First-principles data

formula; symmetry; case; method; remark; work function [eV]
Cr₄Ni; Fmmm; (0 1 0) surface plane, 5.8 Å film; DFT (PBEsol); doubtful; 4.94
AuSnBi₂; Pmmn; (1 0 0) surface plane, 3.9 Å film; HSE06 hybrid DFT; doubtful; 4.28
Hf₂S₃; C2/m; (0 1 0) surface plane, 10.6 Å film; HSE06 hybrid DFT; -; 3.86
Au₃Cu; Pm-3m; (3 1 1) surface plane, 7.2 Å film; HSE06 hybrid DFT; -; 4.83
CrPd₃Au; C2/c; (1 1 0) surface plane, 8.6 Å film; HSE06 hybrid DFT; not the ground state; 4.83
WRhPt; I4mm; (110) surface, 9.7 Å film; r2SCAN+rVV10; -; 4.98
Hf₂Au₃; P4/nmm; (1 0 0) surface plane, 3.5 Å film; TM; -; 4.15
HfTiN; P3m1; (11-20) surface plane, 9.3 Å film; DFT (PBEsol); -; 3.23
Ba₂ZnIn; Fm-3m; (1 1 0) surface plane, 14.5 Å film; PBEsol+D3(BJ); -; 2.68
Ti₂ZnAl₃; P6₃/mmc; (10-10) surface plane, 8.9 Å film; r2SCAN+rVV10; -; 4.26
Ge₉C; R3m; (11-20) surface plane, 5.8 Å film; DFT-LDA; -; 4.40
Au5Ag4Ge; P4/mmm; (101) surface, 11.4 Å film; HSE06 hybrid DFT; -; 4.53